DFT-LDA gives MoNiF6 [R-3, no. 148] (remark: doubtful: it relaxed to a cell whose proportions differ from the given one's by over 8%) a stiffness matrix element C44 of 54.44 GPa, a maximum site-projected spin moment of 1.388 μ_B, an isotropic Poisson ratio (VRH) of 0.308, a vL (polycrystal) of 5.014 km s⁻¹, a transverse elastic wave velocity in the polycrystal of 2.642 km s⁻¹ and a Debye temperature ΘD from the average sound velocity of 395.2 K.

SG4 gives PtZrS3Te [P3m1, no. 156] (biaxial ε∥ = +0.5%, (0001) plane) (remark: doubtful: the gap is so narrow that the bands may be crossed or inverted) a calculated VBM–CBM gap of 0.10 eV.

DFT (PBEsol) predicts that NbZrC2 [R3m, no. 160] has a lowest zone-centre optic mode frequency (negative when imaginary) of 160.2 cm-1.

DFT (r2SCAN) predicts that CuAuLu2Ge2 [P3m1, no. 156] (in the Y2AuCuGe2 lattice) has a calculated VBM–CBM gap of 0.00 eV.